DFT results

1. WO$_{2}$I$_{2}$ in Imm2: r2SCAN+D4 formation energy per atom -1.36 eV per atom
2. K$_{2}$CuVSe$_{4}$ in Fddd: DFT-r2SCAN formation energy per atom -1.05 eV per atom